Calculated properties

Task: estimate the DFT-PBEsol result for RbGaHf2O6 (space group P4/mmm) (at 5 GPa).
Answer: mean atomic volume 13.9 A^3/atom

Task: estimate the PBEsol+U result for Mg6TiO8 (space group Fm-3m, No. 225).
Answer: mean atomic volume 10.1 A^3/atom